DFT results

Crystal  Case  Method  Remark  Result
fragmentation of surface-bound HI into adsorbed H and I atoms on the Ni-terminated (100) facet of δ-Ni2Si (Miller indices for b < a < c)  -  r2SCAN+rVV10//rev-vdW-DF2  not checked against measurements  energy of reaction with all species adsorbed separately -1.61 eV
CHCHCHCHCH(ads) → CHCHCHCCH(ads) + H(ads) on the Cu(111) surface  -  RPBE//rev-vdW-DF2  not checked against measurements  energy of reaction with all species adsorbed separately 0.33 eV
CHC* dissociation into CH* and C* on Pt(111)  -  RPBE//rev-vdW-DF2  not checked against measurements  energy of reaction with all species adsorbed separately -0.84 eV
disordered RuO2 layer on Ru(0001), with 3.8 OH per nm² (a model of ruthenium's native oxide)  reaction HfCl4 → HfCl3* + Cl*, slab cell with a surface area of 1.57 nm²  r2SCAN+rVV10  not checked against measurements; a structure isn't fully relaxed; one patch of a glass that a learned potential made  reaction energy to the adsorbed products, relative to the separated reactants -2.77 eV
Si(100)-(2×1), with one H on each dimer atom  etch step (*O)2(*SiH)SiH + F2(g) → (*O)(*SiH)SiHF + *OF (F2 breaking the Si-O back bond; O inserted in two of its back bonds), 1.18 nm² cell  RPBE//r2SCAN+rVV10  not checked against measurements  relative energy of the product (separated reactants = 0) -1.32 eV
Cu2O(100) surface bearing 5.6 bridging OH groups per nm², representing the native oxide of copper  reaction OH* + BuPO3H2 → O2P(OH)Bu* + H2O (BuPO3H2 = butylphosphonic acid), slab cell with a surface area of 1.43 nm²  HSE06-D3(BJ)//r2SCAN+rVV10  not checked against measurements  reaction energy to the adsorbed products, relative to the separated reactants -1.15 eV; reaction energy from the separated reactants to the separated products -1.16 eV; E(separated products) − E(separated reactants), with the surface annealed -1.34 eV; energy cost of desorbing the volatile by-product -0.01 eV
CH3C(O)O(ads) → CH3CO(ads) + O(ads) on the Ir(211) surface  -  optB88-vdW//rev-vdW-DF2  not checked against measurements  energy of reaction with all species adsorbed separately -0.06 eV
cyclo[C(CHCH)CHCHCHCHCH]_ads → cyclo[C(CHC)CHCHCHCHCH]_ads + H_ads at the ruthenium (0001) surface  -  RPBE//rev-vdW-DF2  not checked against measurements  energy of reaction with all species adsorbed separately -0.23 eV
α-cristobalite SiO2(101) with 4.9 single silanols per nm²  etch step (*O)Si(CH3)3 + HF(g) + NH3(g) → *OH + NH3(g) + SiF(CH3)3(g) (HF breaking the last Si-O back bond, with NH3 as the proton's relay), 1.63 nm² cell  HSE06-D3(BJ)//r2SCAN+rVV10  not checked against measurements; other bonds change too  reaction energy from separated reactants to separated products 0.05 eV; relative energy of the adsorbed product state (separated reactants = 0) -1.16 eV; ΔE for desorbing both volatile reaction products 1.21 eV
CH3NH* → CH3* + NH* on Ru/Si-terminated RuSi(110) with the CsCl structure  -  optB88-vdW//rev-vdW-DF2  not checked against measurements  energy of reaction with all species adsorbed separately 0.01 eV
bare Mo(110) slab  reaction MoOF4 → MoF4* + O*, slab cell with a surface area of 1.12 nm²  r2SCAN+rVV10  not checked against measurements; a structure isn't fully relaxed  reaction energy to the adsorbed products, relative to the separated reactants -5.01 eV
bond scission in SiH2Cl2* yielding SiHCl2* + H* on Si-terminated TiSi(210) (axes chosen so that b < c < a)  -  optB88-vdW//rev-vdW-DF2  not checked against measurements  energy of reaction with all species adsorbed separately -0.20 eV
carbon-bridged OSG (SiCOH) with bridging CH2:O = 1:3 (model Si32C16O48H32)  reaction Si-O + HCl → Si-Cl + H-O of one molecule with one Si-O bond, one site picked for a low-lying TS, d(Si–O) = 1.63 Å, ∠Si–O–Si = 134°, attacked Si bound to 2 O + 2 C, leaving O to 2 Si  rev-vdW-DF2 on r2SCAN+rVV10 geometries  the same calculation in r2SCAN+rVV10 missed its lab check on reaction energies; the glass is a bond-switching model; the attacked bond doesn't fully break  E(product) − E(empty glass) − E(free molecule) 0.65 eV
CNH2(ads) → CNH(ads) + H(ads) on the Ni(111) surface  -  rev-vdW-DF2  not checked against measurements  energy of reaction with all species adsorbed separately 0.13 eV
dissociation of adsorbed RhCl(PF3) into adsorbed Rh(PF3) and an adsorbed Cl atom on Si-terminated MnP-type RhSi(011) (axes b < a < c)  -  rev-vdW-DF2  this method puts whole depositions too far uphill  energy of reaction with all species adsorbed separately -0.12 eV
a-Ta2O5 with an OH site density of 4.7 sites/nm²  reaction HfCl4 → HfCl3* + Cl*, slab cell with a surface area of 1.27 nm²  HSE06-D3(BJ)//r2SCAN+rVV10  not checked against measurements; one patch of a glass that a learned potential made; the slab has a lower form  reaction energy to the adsorbed products, relative to the separated reactants -2.33 eV